Simulation summary

Bi₄RuBr₂ (space group #12)
functional: r2SCAN+rVV10
formation enthalpy: -0.33 eV/atom

Cu₃SiS₄ (space group #31)
functional: PBE
density: 4.03 g/cm3
cohesive energy (E_coh): 3.85 eV/atom
total DOS at the Fermi energy: 0.67 per eV per atom

IrAuF₈ (space group #10)
functional: PBE
density: 5.50 g/cm3
decomposition energy ΔE_d (compound minus competing phases): 115 meV per atom
cohesive energy (E_coh): 3.18 eV/atom
total DOS at the Fermi energy: 0.68 per eV per atom

HgMnCl4 (space group R-3m)
functional: r2SCAN+rVV10
magnetization M: 0.83 μB/atom

Sr₂SbI (space group #194)
functional: r2SCAN+rVV10
mean atomic volume: 39.5 Å3/atom

CrCsBr₃ (space group #15)
functional: PBE
highest magnetic moment on any atom: 3.44 μ_B
spontaneous magnetization: 0.00 T
energy by which FM order is favored over the best competing order: -38.9 meV per magnetic atom

Ba2HgP2 (space group Cmc21)
functional: r2SCAN+rVV10
mean atomic volume: 30.2 Å3/atom

Ba2Bi2Se2S3 (space group Amm2)
functional: HSE06
calculated smallest valence-to-conduction band separation at the same k-point: 0.48 eV

Hf₂Br₃Cl₃ (space group #59)
functional: r2SCAN+rVV10
formation enthalpy: -1.75 eV/atom

SiHS (space group #148)
functional: r2SCAN
mean atomic volume: 20.2 Å3/atom

CdB2O4 (space group C2)
functional: r2SCAN
formation enthalpy: -2.22 eV/atom

AuLa₂NBr₂ (space group #72)
functional: r2SCAN
mean atomic volume: 27.2 Å3/atom

FeRbO₃ (space group #194)
functional: r2SCAN+U
highest magnetic moment on any atom: 2.65 μ_B
spontaneous magnetization: 0.00 T
energy by which FM order is favored over the best competing order: -153.3 meV per magnetic atom

NaOCN (space group #46)
functional: r2SCAN
magnetization M: 0.00 μB/atom

Ir₂MnTi (space group #225)
functional: r2SCAN
magnetization M: 1.23 μB/atom

EuB4O7 (space group P1)
functional: r2SCAN
remark: the magnetic order is undecided
magnetization M: 0.58 μB/atom